DFT results

## Bi12NbO20 (bismuth niobium oxide) (space group I23, No. 197)
r2SCAN results
closest Nb–O contact distance: 1.86 Å
closest Bi–O contact distance: 2.11 Å

## Sc3Ni4Si4 (scandium nickel silicide) (space group Immm, No. 71)
r2SCAN results
a-axis plasma energy: 3.4 eV
plasma frequency along the b axis: 2.1 eV
plasma frequency ω_p along c: 2.8 eV

## Ca6ZrO8 (space group Fm-3m), electrons
HSE06 with spin–orbit coupling results
Seebeck coefficient α for a doping density of 1e+18/cm³ at 900 K: -703 uV/K
Seebeck coefficient α for a doping density of 1e+19/cm³ at 900 K: -504 uV/K
Seebeck coefficient α for a doping density of 1e+20/cm³ at 900 K: -309 uV/K
Seebeck coefficient α for a doping density of 1e+21/cm³ at 900 K: -132 uV/K

## kyawthuite (bismuth antimonate) (space group C2/c, No. 15), at T = 300 K
r2SCAN results
lattice heat conductivity: 7.7 W/(m K)
monoisotopic lattice thermal conductivity: 7.8 W/(m K)
lattice thermal conductivity including grain-boundary scattering (100 nm grains): 5.0 W/(m K)
lattice thermal diffusivity: 3.2 mm²/s
volumetric specific heat at constant volume: 2.43 MJ/(m³ K)
mode-heat-capacity-weighted average anharmonic linewidth as a percentage of frequency: 1.4

## MgMnV(PO4)2F2 (space group P-1), at 600 K
r²SCAN+U results
lattice heat conductivity: 3.1 W/(m K)
monoisotopic lattice thermal conductivity: 3.1 W/(m K)
lattice thermal conductivity including grain-boundary scattering (100 nm grains): 2.8 W/(m K)
lattice thermal diffusivity: 1.0 mm²/s
volumetric specific heat at constant volume: 3.09 MJ/(m³ K)
mode-heat-capacity-weighted average anharmonic linewidth as a percentage of frequency: 4.9

## Ga2(SeO3)3 (space group P63/m), at 600 K
r2SCAN results
lattice thermal conductivity (κ_l) along [100]: 2.1 W/(m K)
b-axis lattice thermal conductivity: 2.1 W/(m K)
c-axis phonon thermal conductivity k_ph: 3.7 W/(m K)

## Ba2Zn2ClF7 (space group P21/m, No. 11)
r2SCAN results
F_vib(50 K): 38 meV per atom
F_vib(100 K): 35 meV per atom
F_vib(200 K): 18 meV per atom
F_vib(298 K): -9 meV per atom
F_vib(600 K): -132 meV per atom
F_vib(1000 K): -354 meV per atom

## Ca2CoF6 (calcium cobalt fluoride) (space group P21/c, No. 14), at T = 300 K
r²SCAN+U results
phonon frequency below which 50% of the heat is carried for a grain size of 100 nm: 64 cm-1
phonon frequency below which 90% of the heat is carried for a grain size of 100 nm: 266 cm-1

## CuMg14AlO16 (copper magnesium aluminum oxide) (space group P4/mmm, No. 123), at T = 600 K
r2SCAN results
median mean free path of heat-carrying phonons: 12 nm
median group velocity of heat-carrying phonons: 5.2 km/s
median phonon lifetime (heat-carrying modes): 3.4 ps

## lanthanum disulfide (space group Pnma, No. 62), electrons
r²SCAN with spin–orbit coupling results
remark: The undoped crystal's own electrons and holes change the coefficient by 10 μV/K or more up to 10¹⁸ per cm³ at 900 K, and the second set's often at heavier doping and lower temperature too. Those values hang on the gap, and on giving electrons and holes the same relaxation time. r2SCAN usually makes a gap too narrow. HSE06 gives these bands a gap of 1.30 eV
Seebeck coefficient α for a doping density of 1e+18/cm³ at 900 K: -451 uV/K
Seebeck coefficient α for a doping density of 1e+19/cm³ at 900 K: -335 uV/K
Seebeck coefficient α for a doping density of 1e+20/cm³ at 900 K: -154 uV/K

## BiCoO(PO4) (space group P21/c, No. 14)
r²SCAN+U results
square root of the a-axis mean-square displacement of Bi at 298 K: 0.082 Å
√⟨u_b²⟩ of Bi at 298 K: 0.075 Å
rms thermal displacement of Bi atoms parallel to c at 298 K: 0.082 Å
square root of the a-axis mean-square displacement of Co at 298 K: 0.076 Å
√⟨u_b²⟩ of Co at 298 K: 0.083 Å
rms thermal displacement of Co atoms parallel to c at 298 K: 0.083 Å

## 6H-barium titanium oxide, electrons
r²SCAN with spin–orbit coupling results
Seebeck coefficient α for a doping density of 1e+18/cm³ at 300 K: -454 uV/K
Seebeck coefficient α for a doping density of 1e+19/cm³ at 300 K: -260 uV/K
Seebeck coefficient α for a doping density of 1e+20/cm³ at 300 K: -99 uV/K
Seebeck coefficient α for a doping density of 1e+21/cm³ at 300 K: -74 uV/K